Simulation summary

With DFT (LDA), we obtain for rutile TiO2 ((100) film at -1% biaxial strain, space group Pnnm) (remark: not checked against measurements) a strain energy relative to the stress-free cell of 5.9 meV per formula unit and a mean in-plane stress (positive if tensile) of -3.2 GPa.